DFT results

We ran PBE on Co2Al3 in C2/m, No. 12 and found that its average DOS within approximately ±0.4 eV of the Fermi level is 0.537 states/eV per atom.